First-principles data

We ran r2SCAN+rVV10 on PH3 on unpassivated, bare Ti(0001) (coverage 0.84 per nm², reacted: split into P (on Ti) and 3 × H (on Ti), 3 P-H bonds opened) (remark: the slab's magnetism is unchecked; the slab's magnetism is probably much exaggerated) and found that its change in surface work function due to the adsorbate is 0.36 eV and its adsorbate magnetic moment, Hirshfeld spin analysis, magnitude is 0.17 Bohr magnetons.